Calculated properties

At the r²SCAN level, antiperovskite RhFe$_3$N shows an absorption of a small sphere in water (400 to 700 nm) of 12 μm²/μm³ and an absorption of a small sphere in water (700 to 1350 nm) of 6.1 μm²/μm³.

At the r2SCAN+U level, CeScO3 (Pnma) shows an elastic constant (C44) of 87.3 GPa, an elastic constant (C55) of 85.2 GPa and an elastic constant (C66) of 99.5 GPa.

At the r²SCAN level, SnPt$_6$Mn (P4/mmm) shows a reflectance (450 nm) of 63 %, a reflectance (550 nm) of 60 %, a reflectance (633 nm) of 62 % and a reflectance (650 nm) of 62 %.

At the r²SCAN level, Sr2Pt4AgAs3 (P-4m2) shows a mean Bader basin volume (Sr) of 17.8 Å³, a mean Bader basin volume (Pt) of 23.1 Å³, a mean Bader basin volume (Ag) of 18.1 Å³ and a mean Bader basin volume (As) of 18.6 Å³.

At the r²SCAN level, Zn$_3$Au$_2$Gd (P6/mmm) shows a unscreened plasma energy of free electrons of 5.33 eV, a least unscreened plasma energy over polarisations of 4.74 eV, a lowest plasmon of 10.71 eV, a plasmonic quality −ε1/ε2 at 633 nm of 0.65, a sunlight absorbed by an opaque piece of 34 % and a daylight through a 10 nm film of 38 %.

At the r2SCAN shifted to the HSE06 gap level, Cu$_4$Y$_4$Rb$_2$S$_9$ (C2/m) shows a calculated onset above band gap of 1.07 eV, an onset of direct absorption at 10 per μm of 3.35 eV, a direct absorption at 589 nm of 0.29 per μm and an efficiency of an ideal solar cell 0.5 μm thick by direct absorption of 8.3 %.

At the r2SCAN+rVV10 level, La$_2$SrTe$_3$ (Immm) shows an interband ε2 (3 eV) of 1.9 and an interband ε2 (5 eV) of 8.4.

According to r²SCAN, Sc8SbTe3 (Pm) has an electrons per atom (filled shells, Te 5s) of 1.7, a band centre from the Fermi level (filled shells, Te 5s) of -12.72 eV, an electrons per atom (filled shells, Te 5p) of 4.6 and a band centre from the Fermi level (filled shells, Te 5p) of -4.46 eV.